First-principles data

Formula  Symmetry  Case  experimental value  Theory  Remark  Result
GaVO3  Cmcm  at 300 K  -  r2SCAN+U  -  frequency at 50% cumulative lattice thermal conductivity for 100 nm grains 143 cm⁻¹; frequency at 90% cumulative lattice thermal conductivity for 100 nm grains 295 cm⁻¹
Fe2Al3Si  Fd-3m, cubic  inner-shell 2p electrons of Fe atoms, reference: LaFePO, in space group 129  -  r2SCAN  -  Fermi-referenced EB 706.90 eV; core-level ΔEb 0.10 eV; initial-state shift 0.11 eV; core-hole screening contribution to the binding energy shift -0.01 eV
In3VO7  Cmcm  -  -  r2SCAN with spin–orbit coupling  -  ni(900 K) 1.4e+16 cm^-3
Ho2O2S  P-3m1, trigonal  -  -  r2SCAN  -  nearest-neighbour bond length d(Ho–O) 2.25 angstrom; nearest-neighbour bond length d(Ho–S) 2.86 angstrom
Ba2LaCu2NbO8  I4/mcm, tetragonal  -  -  r2SCAN and HSE06  has imaginary modes  high-frequency relative permittivity 4.94; RI 2.22; refractive index anisotropy (Δn) 0.165; sub-bandgap reflectance 0.144; αe 25.7 Å³ per formula unit; largest ωLO among the polar modes 709 cm⁻¹
PtP2S6  C2, monoclinic  -  -  r2SCAN+rVV10  -  calculated minimum vertical gap between the valence and conduction bands 1.45 eV; calculated SOC-corrected band gap 1.20 eV
TiAl3  I4/mmm, tetragonal  -  TiAl3 (phase not stated): resistivity = 16.5 μΩ cm (fused sample)  r2SCAN  -  intrinsic resistivity at 300 K 14.0 μΩ cm
BaNi(SeO3)2  C2/c, monoclinic  -  -  r2SCAN+U  -  centroid of the Ba-projected phonon DOS 93 cm⁻¹; centroid of the Ni-projected phonon DOS 196 cm⁻¹; centroid of the Se-projected phonon DOS 264 cm⁻¹; centroid of the O-projected phonon DOS 424 cm⁻¹
HfSn  P213  -  -  PBEsol with spin–orbit coupling  -  superconducting gap parameter Δ 0.95 meV; spread in the pairing gap Δ 22 %; London penetration length 93 nm; SC coherence length (ξ) 31 nm; Sommerfeld constant γ including the electron-phonon factor (1 + λ) 9.3 mJ/(K² mol of formula units); sum of the spin-up and spin-down DOS at the Fermi energy 0.93 per eV per atom
In2CrS4  Imma, orthorhombic  temp. 300 K  -  r2SCAN  -  lattice thermal conductivity κL of an individual 100 nm crystallite along the a axis 2.6 W/(m·K); κL along b in a single 100 nm grain 2.8 W/(m·K); lattice contribution to the thermal conductivity along c within one grain of size 100 nm 2.0 W/(m·K)
YbPdH3  Pm-3m  -  -  r2SCAN  -  electron-phonon coupling parameter λep 0.23; relative contribution of the three lowest phonon branches to λ 10 %; Tc 0.00 K; Tc (anisotropic) 0.54 K; Sommerfeld constant γ including the electron-phonon factor (1 + λ) 3.2 mJ/(K² mol of formula units); sum of the spin-up and spin-down DOS at the Fermi energy 0.22 per eV per atom
olivine-type CaYGaO4  -  electrons as charge carriers  -  HSE06 with spin–orbit coupling  -  absolute Seebeck coefficient S(T = 300 K) at doping level N = 1e+18 cm⁻³ -388 μV K⁻¹; absolute Seebeck coefficient S(T = 300 K) at doping level N = 1e+19 cm⁻³ -199 μV K⁻¹; absolute Seebeck coefficient S(T = 300 K) at doping level N = 1e+20 cm⁻³ -62 μV K⁻¹